Calculated properties

## trigonal ordered Cd0.5Zn0.5S (space group P3m1, no. 156), [11-20] axis strained uniaxially by +3%
DFT-PBE results
mh* (harmonic average over directions): 0.394 m_0
total energy per atom referenced to zero strain: 3.456 meV/atom
stress along the uniaxial loading direction (positive for tension): 1.728 GPa

## hexagonal LuOs3B2 (space group P6/mmm, no. 191), (10-10)-plane biaxial strain: -1.6%
DFT-PBE results
electronic density of states near the Fermi level (within about 0.2 eV): 0.516 states/eV per atom
total energy per atom referenced to zero strain: 8.851 meV/atom
average in-plane normal stress (+ tensile, − compressive): -7.304 GPa